| crystal | symmetry | system | functional | result | measured |
|---|---|---|---|---|---|
| trigonal ordered Sn$_{0.125}$Si$_{0.875}$C | No. 156 | (0001) biaxial strain, ε = +2.4% | DFT-PBEsol | hole mass (harmonic mean over directions) 0.630 m_e; energy relative to the unstrained cell 20.14 meV/atom; mean in-plane stress, positive in tension 11.68 GPa | - |
| tetragonal V$_{5}$B$_{2}$Si | No. 140 | - | DFT-PBE | lattice constant a 5.781 Å; lattice constant c 10.77 Å | a = 5.81, c = 10.79 Å (T2, X-ray powder diffraction) |